Simulation summary

- copper disulfide(100) slab (space group Pa-3), top layer S, then Cu: DFT-r2SCAN surface energy per unit area 0.28 J m⁻²